Calculated properties

| Formula | Symmetry | Functional | Result |
|---|---|---|---|
| Ta2MoCo | Fm-3m | r2SCAN meta-GGA | density of states at the Fermi energy including spin-orbit interaction 0.58 per eV per atom |
| Sc2Pt3Si5 | Ibam | r2SCAN meta-GGA | density of states at the Fermi energy including spin-orbit interaction 0.25 per eV per atom; E_coh (SOC) 5.54 eV/atom |
| HfTaSn | I4/mmm | r2SCAN meta-GGA | density of states at the Fermi energy including spin-orbit interaction 0.44 per eV per atom |
| monoclinic FeIrSb6 | C2/m | r²SCAN+rVV10 | density of states at the Fermi energy including spin-orbit interaction 0.03 per eV per atom |
| tetragonal ScPt5Zn4 | P4/mmm | r2SCAN meta-GGA | density of states at the Fermi energy including spin-orbit interaction 0.29 per eV per atom; E_coh (SOC) 4.29 eV/atom |
| monoclinic Pt3Au5 | P2/m | r2SCAN meta-GGA | density of states at the Fermi energy including spin-orbit interaction 0.42 per eV per atom |
| Rb4CdPu3S8 | R-3m | r²SCAN+rVV10 | density of states at the Fermi energy including spin-orbit interaction 0.71 per eV per atom |
| hexagonal ThIr3B2 | P6/mmm | r2SCAN meta-GGA | density of states at the Fermi energy including spin-orbit interaction 0.31 per eV per atom |
| rhombohedral NiPdTe6 | R-3 | r²SCAN+rVV10 | density of states at the Fermi energy including spin-orbit interaction 0.40 per eV per atom |
| rhombohedral Li4Cd2Sn | R-3m | r2SCAN meta-GGA | density of states at the Fermi energy including spin-orbit interaction 0.21 per eV per atom |
| Ba2MgPt3Ge4 | P-4m2 | r2SCAN meta-GGA | density of states at the Fermi energy including spin-orbit interaction 0.49 per eV per atom |
| hexagonal LaAu2Ge | P63/mmc | r2SCAN meta-GGA | density of states at the Fermi energy including spin-orbit interaction 0.56 per eV per atom |
| tetragonal Sc3Au4In | P4/mmm | r2SCAN meta-GGA | density of states at the Fermi energy including spin-orbit interaction 0.50 per eV per atom |
| cubic Ir6Sn2B | Fm-3m | r2SCAN meta-GGA | density of states at the Fermi energy including spin-orbit interaction 0.37 per eV per atom |
| tetragonal CsNaAu | I4/mmm | r2SCAN meta-GGA | density of states at the Fermi energy including spin-orbit interaction 0.38 per eV per atom |
| hexagonal Ti2NiPtAl2 | P-6m2 | r2SCAN meta-GGA | density of states at the Fermi energy including spin-orbit interaction 0.54 per eV per atom; E_coh (SOC) 5.10 eV/atom |
| tetragonal V4W3 | I4/mmm | r2SCAN meta-GGA | density of states at the Fermi energy including spin-orbit interaction 1.05 per eV per atom; E_coh (SOC) 5.95 eV/atom |
| tetragonal Ca2Pt4Ge3Bi | P-4m2 | r2SCAN meta-GGA | density of states at the Fermi energy including spin-orbit interaction 0.45 per eV per atom |
| trigonal LaPdPt2Si2 | P-3m1 | r2SCAN meta-GGA | density of states at the Fermi energy including spin-orbit interaction 0.29 per eV per atom |
| ScIrGa3 | Pm-3m | r2SCAN meta-GGA | density of states at the Fermi energy including spin-orbit interaction 0.38 per eV per atom |
| tetragonal SrNi2Sb2 | I4/mmm | r2SCAN meta-GGA | density of states at the Fermi energy including spin-orbit interaction 0.47 per eV per atom |
| rhombohedral LaSc2MgAu4 | R-3m | r2SCAN meta-GGA | density of states at the Fermi energy including spin-orbit interaction 0.56 per eV per atom |
| hexagonal Zr3Ni2PtZn3 | P-62m | r2SCAN meta-GGA | density of states at the Fermi energy including spin-orbit interaction 0.61 per eV per atom; E_coh (SOC) 4.51 eV/atom |
| tetragonal Tm2Re3Si5 | P4/mnc | r2SCAN meta-GGA | density of states at the Fermi energy including spin-orbit interaction 0.36 per eV per atom |
| tetragonal SrAl2Sn2 | I4/mmm | r2SCAN meta-GGA | density of states at the Fermi energy including spin-orbit interaction 0.23 per eV per atom |
| orthorhombic La2IrGa3 | Fmmm | r2SCAN meta-GGA | density of states at the Fermi energy including spin-orbit interaction 0.64 per eV per atom |
| cubic CuAuBe4 | F-43m | r2SCAN meta-GGA | density of states at the Fermi energy including spin-orbit interaction 0.13 per eV per atom |
| Pd9PtBi2 | P4/mmm | r2SCAN meta-GGA | density of states at the Fermi energy including spin-orbit interaction 0.66 per eV per atom |
| monoclinic Pt5Ga | C2/m | r2SCAN meta-GGA | density of states at the Fermi energy including spin-orbit interaction 0.87 per eV per atom |
| orthorhombic BaNiBi2 | Cmcm | r²SCAN+rVV10 | density of states at the Fermi energy including spin-orbit interaction 0.38 per eV per atom |
| rhombohedral Tl3U3ZrS8 | R-3m | r²SCAN+rVV10 | density of states at the Fermi energy including spin-orbit interaction 0.50 per eV per atom |
| tetragonal Mn2Th3N6 | I4/mmm | r2SCAN meta-GGA | density of states at the Fermi energy including spin-orbit interaction 0.02 per eV per atom |